Q: What does r2SCAN+D4 give for the (010) surface of Hg2Zn2STe3 (space group Cm) (6.5 Å film)?
A: The γ_surf is 0.3 J m-2.

Task: estimate the PBEsol+SOC result for a (001)-oriented rock-salt SrPo surface (10.1 Å film).
Answer: ionization potential 3.7 eV

Task: estimate the BEEF-vdW result for Fe substituting for Co in CoAg4Al3 (space group Pmm2) (1 in 4).
Answer: density of states N(E) averaged over approximately EF ± 0.4 eV 0.455 states/eV per atom, spin polarisation of the electronic states near the Fermi level -19.07 %, cell spin magnetic moment 3.451 μ_B and largest atomic spin magnetic moment 2.327 μ_B

Task: estimate the r2SCAN+SOC result for a (100)-oriented CaLa2Pt2 surface (space group #127) (11.9 Å film).
Answer: electron work function 2.8 eV

Q: What does N12 give for AgBO2 (space group #15) (remark: doubtful: it includes the strain energy of another functional's geometry)?
A: The formation energy from the elements is -1.5 eV/atom.

Q: What does DFT-LDA give for the (001) surface of Mg2Sc2Zr (space group I4/mmm) (11.0 Å film)?
A: The electron work function is 3.2 eV.

Q: What does HSE06+D3(BJ) give for As substituting for O in O1-NiO2 (space group P-3m1) (1 in 18) (remark: doubtful: a missing or small moment may come from starting with too little spin, or none)?
A: The calculated widest band gap in the vicinity of the Fermi level is 0.863 eV and the calculated HOMO-LUMO gap is 0.000 eV.

Task: estimate the HSE06+D3(BJ) result for Se_i^{0} in Pt5SSe9 (space group #156) (45-atom cell) (remark: doubtful).
Answer: density of states N(E) averaged over approximately EF ± 0.4 eV 0.141 states/eV per atom

Task: estimate the GGA-PBEsol result for H_i^{0} in TaIrCoAl (space group #160) (32-atom cell).
Answer: largest displacement of a host atom 0.270 angstrom

Q: What does r2SCAN+SOC give for Ti_V (site 1 of 2) in V3Mo5 (space group #123) (1 in 12) (remark: doubtful: it includes the strain energy of another functional's geometry)?
A: The ΔE_sub is 0.0 eV.

Task: estimate the HSE result for Fe substituting for Ru in Y5Ru2O12 (space group C2/m) (1 in 4) (remark: doubtful: two programs disagree under PBEsol).
Answer: ΔE_sub -0.5 eV

Task: estimate the r²SCAN result for Cd_Zn in ZnMn3O7 (space group #148) (1 in 4) (remark: not the ground state).
Answer: lattice parameter a 7.535 angstrom, c lattice constant 14.67 angstrom, average distance from the dopant site to its 4 nearest neighbors 2.119 angstrom and change in average atomic volume 2.813 %

Q: What does r²SCAN give for Ir_Ti in Ti3Se4 (space group #176) (1 in 12)?
A: The ΔE_sub is 3.5 eV.

Task: estimate the GGA-PBEsol result for the (010) surface of MgCdSSe (space group Cm) (10.4 Å film).
Answer: E_vac − E_CBM 3.9 eV

Task: estimate the GGA-PBEsol result for a (100)-oriented La4InTe3 surface (space group #139) (16.0 Å film).
Answer: electron work function 3.2 eV

Q: What does HSE give for Mg substituting for Ti (13-fold site) in ZrTi3Ru2 (space group P4/mmm) (1 in 12) (remark: doubtful: it includes the strain energy of another functional's geometry)?
A: The ΔE_sub is 0.7 eV.

Task: estimate the optB88-vdW result for a (010)-oriented Ba2HgAsSb surface (space group #11) (7.1 Å film).
Answer: ionization potential 3.6 eV

Task: estimate the GGA-PBEsol result for Mn4Ru8SbAs3 (space group Pm-3m).
Answer: volume per atom 14 Å³/atom

Q: What does PET-OMat-S (machine-learned potential) give for a (001)-oriented V4Al5 surface (space group #139) (5.3 Å film)?
A: The γ_surf is 1.8 J m-2.

Q: What does GGA-PBEsol give for a slab cut parallel to the (001) plane of KMnO4 (about 11 Å thick)?
A: The ionization potential is 7.6 eV.

Task: estimate the r²SCAN result for RuNi2Cu2 (space group #166) (remark: doubtful: it includes the strain energy of another functional's geometry).
Answer: formation energy from the elements 0.1 eV/atom

Q: What does PET-MAD-S 1.6 (machine-learned potential) give for a (010)-oriented CdAs2 surface (space group #14) (8.0 Å film)?
A: The γ_surf is 0.5 J m-2.

Task: estimate the HSE result for Li substituting for Mg in MgScZnIn (space group F-43m) (1 in 8).
Answer: ΔE_sub -0.5 eV

Task: estimate the PBEsol+DMFT result for PdTl2 (space group #140).
Answer: max. long-lived d moment (PM state) 0.016 μ_B, maximum short-time (τ = 0) d-shell moment 0.672 μ_B and effective mass enhancement 1.008

Q: What does MS1 give for a (110)-oriented MgHf3Pt2 surface (space group #26) (7.8 Å film)?
A: The electron work function is 3.5 eV.

Task: estimate the HSE03 result for Sc3RuAl2 (space group #123).
Answer: density of states N(E) averaged over approximately EF ± 0.4 eV 0.303 states/eV per atom

Task: estimate the HSE result for MgScNO (space group #123).
Answer: calculated energy band gap 2.0 eV

Q: What does r2SCAN+SOC give for the (11-20) surface of SrIr2CuGa4 (space group R-3m) (10.6 Å film)?
A: The density of states N(E) averaged over approximately EF ± 0.2 eV is 0.450 states/eV per atom.

Task: estimate the r²SCAN result for Ga_Cu (next to 2 Ag, 6 Cu and 4 Pd) in Pd2AgCu5 (space group #139) (1 in 20).
Answer: ΔE_sub -1.1 eV

Task: estimate the HSE result for a (110)-oriented Mg4ZrZn5 surface (space group #123) (9.1 Å film).
Answer: electron work function 3.8 eV

Task: estimate the PET-OMat-S (machine-learned potential) result for ScNbCo2Sb2 (space group #31).
Answer: formation energy from the elements -0.6 eV/atom

Task: estimate the r²SCAN result for LuNbO4 (space group #141).
Answer: volume per atom 14 Å³/atom